At the DFT (r2SCAN) level, monoclinic C8 Mg1 Sr3 [Cm] (remark: doubtful) shows a directionally averaged hole effective mass (harmonic mean) of 7.202 m0.

At the hybrid DFT (HSE06) level, CsMgP [P4/nmm] shows a directionally averaged hole effective mass (harmonic mean) of 0.824 m0.

At the mTASK level, InSbSe [Cm] shows a directionally averaged hole effective mass (harmonic mean) of 0.783 m0.

At the BLYP level, tetragonal I6 Pd1 Rb2 [I4/m] (remark: doubtful: the gap is so narrow that the bands may be inverted) shows a directionally averaged hole effective mass (harmonic mean) of 1.044 m0.

According to hybrid DFT (HSE06), triclinic Bi1 O5 P1 Pb1 [P1̄] (remark: doubtful) has a directionally averaged hole effective mass (harmonic mean) of 1.498 m0.

At the DFT (LDA) level, monoclinic Mo3 Se4 Te4 W1 [Cm] shows a directionally averaged hole effective mass (harmonic mean) of 1.202 m0.

At the DFT (r2SCAN) level, CaAg2GeS2Se2 [C2] shows a directionally averaged hole effective mass (harmonic mean) of 0.382 m0.

At the hybrid DFT (HSE06) level, tetragonal Br1 Cs2 I1 O8 [I4̄m2] (remark: doubtful: two programs disagree under PBEsol) shows a directionally averaged hole effective mass (harmonic mean) of 5.928 m0.

According to DFT (PBEsol), monoclinic Bi1 In3 S6 [P2₁/m] has a directionally averaged hole effective mass (harmonic mean) of 2.369 m0.

At the SOGGA level, a nanosheet of rhombohedral Hf1 Pt1 Se6 Sn1 [R3] (2L) shows a directionally averaged hole effective mass (harmonic mean) of 0.303 m0.

According to DFT (r2SCAN), Pb6SSe5 [C2/m] (remark: doubtful) has a directionally averaged hole effective mass (harmonic mean) of 0.140 m0.

According to DFT (PBEsol), monoclinic Cs1 Ga1 Se2 [C2/c] has a directionally averaged hole effective mass (harmonic mean) of 1.253 m0, a Voigt–Reuss–Hill shear modulus of 6.87 GPa, a VRH Young's modulus of 17.64 GPa, a ν (Hill average) of 0.284 and a longitudinal wave velocity of the polycrystalline aggregate of 2.249 km/s.

At the DFT (r2SCAN) level, rhombohedral La2 O6 Sn1 Sr1 [R3] (remark: doubtful) shows a directionally averaged hole effective mass (harmonic mean) of 2.446 m0.

According to rVV10, a nanosheet of monoclinic Ga3 In1 Se4 [P2/m] (2L) has a directionally averaged hole effective mass (harmonic mean) of 1.667 m0.

At the optB88-vdW level, rhombohedral Ca1 Cl1 S1 Tl1 [R3m] shows a directionally averaged hole effective mass (harmonic mean) of 0.682 m0, a Voigt–Reuss–Hill shear modulus of 12.97 GPa, a VRH Young's modulus of 33.44 GPa, an elastic stiffness coefficient c11 of 52.83 GPa and an elastic stiffness coefficient c12 of 19.00 GPa.

At the SCAN level, monoclinic Mg6 S1 Se4 Te1 [Cm] shows a directionally averaged hole effective mass (harmonic mean) of 0.594 m0.

At the HISS level, rhombohedral Cl6 Li2 Mn1 Pb1 [R3̄] shows a directionally averaged hole effective mass (harmonic mean) of 0.796 m0, a Voigt–Reuss–Hill shear modulus of 13.13 GPa, a VRH Young's modulus of 34.38 GPa, an elastic stiffness coefficient c11 of 48.41 GPa, an elastic stiffness coefficient c12 of 18.17 GPa and an elastic stiffness coefficient c13 of 21.38 GPa.

At the DFT (r2SCAN) level, orthorhombic Cd1 Mg3 Te4 [Pmm2] shows a directionally averaged hole effective mass (harmonic mean) of 0.408 m0.

According to r2SCAN+D3(BJ), a sheet of InSb3S6 [P21/m] (2 layers) (remark: doubtful: the cells may differ in a second way, such as a distortion that only some of them made, so their differences needn't come from the stated change) has a directionally averaged hole effective mass (harmonic mean) of 0.717 m0.

At the DFT (PBEsol) level, monoclinic In1 N4 Sc3 [C2/c] shows a directionally averaged hole effective mass (harmonic mean) of 0.567 m0.

At the DFT (LDA) level, a nanosheet of monoclinic P2 Pd1 S6 [C2] (3L) shows a directionally averaged hole effective mass (harmonic mean) of 0.673 m0.

At the DFT (LDA) level, monoclinic In2 S4 Se1 [C2/m] shows a directionally averaged hole effective mass (harmonic mean) of 1.113 m0.

According to DFT (PBEsol), orthorhombic Al2 As1 In1 Sb2 [Imm2] has a directionally averaged hole effective mass (harmonic mean) of 0.130 m0, a Voigt–Reuss–Hill shear modulus of 28.77 GPa, a VRH Young's modulus of 73.57 GPa, a ν (Hill average) of 0.279 and a Vickers hardness HV from an empirical formula of 4.344 GPa.

According to WC, rhombohedral F1 Ge1 Sr1 [R3̄m] has a directionally averaged hole effective mass (harmonic mean) of 0.801 m0.